formula	space group	theory	result
FrAgF3	I4/mcm	r2SCAN	electron mass m* in the basal (ab) plane 6.1 mₑ; electron m* (∥ c) 0.27 mₑ
Ba4ScNb3O12	Im-3m	r2SCAN	atomic volume 13.9 A^3/atom
SrAg2SnSi	I4mm	r2SCAN	principal component of the electric field gradient at the strontium site 1.58 ×10²¹ V/m²; EFG asymmetry parameter η at the Sr site 0.00; abs(C_Q) for Sr 11.7 MHz; highest Sr NQR frequency 1.95 MHz; principal component of the electric field gradient at the silver site 3.13 ×10²¹ V/m²; EFG asymmetry parameter η at the Ag site 0.49
YbOs2P2	I4/mmm	r2SCAN	absorption cross section per particle volume (C_abs/V) for a small sphere immersed in water, 400 to 700 nm 14 μm²/μm³; absorption cross section per particle volume (C_abs/V) for a small sphere immersed in water, 700 to 1350 nm 7.3 μm²/μm³
Na2B2S5	Pnma	r2SCAN	principal component of the electric field gradient at the sodium site 0.53 ×10²¹ V/m²; EFG asymmetry parameter η at the Na site 0.83; abs(C_Q) for Na 1.32 MHz; highest Na NQR frequency 0.733 MHz
AgPdSnS4	Imma	r2SCAN	N(E_F) including spin-orbit coupling 0.26 per eV per atom
Ba3CeMnS6	R-3c	r2SCAN+rVV10	principal component of the electric field gradient at the barium site 5.29 ×10²¹ V/m²; EFG asymmetry parameter η at the Ba site 0.15; abs(C_Q) for Ba 30.2 MHz; highest Ba NQR frequency 15.2 MHz; principal component of the electric field gradient at the manganese site -0.55 ×10²¹ V/m²; EFG asymmetry parameter η at the Mn site 0.00
Mg5Pt6Zn	Cmmm	r2SCAN	ħω_p (intraband, unscreened) 6.92 eV; smallest principal value of unscreened ħω_p 6.36 eV; lowest volume plasmon energy E_p 16.69 eV; −ε′/ε″ (633 nm) 0.55; solar absorptance of an opaque sample 32 %; VLT (10 nm film) 28 %
Sc3AsTe	P21/m	r2SCAN	C46 0.2 GPa
Mg2CoNb2O8	C2/c	r2SCAN+U	slope of E_g versus pressure -22.6 meV/GPa; theoretical band-gap deformation potential dE_g/d ln V 3.42 eV; theoretical a_V (lowest direct gap) 3.57 eV; d ln M/d ln V -0.02; bulk modulus 151 GPa
RhPdAuSn	Pmmm	r2SCAN	L* 79; a* coordinate in CIELAB color space 0.00; CIELAB b* 3; C* value in CIELAB color space 3
Sr2Ag5Ga5	Pmmm	r2SCAN	Ag 4d orbital occupancy per atom 9.8; occupied Ag 4d band centre relative to E_F -5.31 eV; Ga 4s orbital occupancy per atom 1.3; occupied Ga 4s band centre relative to E_F -6.42 eV; Ga 4p orbital occupancy per atom 2.6; occupied Ga 4p band centre relative to E_F -2.98 eV
Ta2CuZn	P4mm	r2SCAN	spectral width of the indefinite-permittivity range 0.00 eV; absorptive part ε_2 of the interband dielectric function averaged from 800 to 2500 nm 33
MgAgIn	P-62m	r2SCAN	formation energy per atom -0.12 eV atom⁻¹
HfNi4Al	F-43m	r2SCAN	R(450 nm) 53 %; R(550 nm) 53 %; R(633 nm) 54 %; R(650 nm) 55 %
La5Mg2Sn	I4/mmm	r2SCAN	density of electronic states at ε_F 1.02 per eV per atom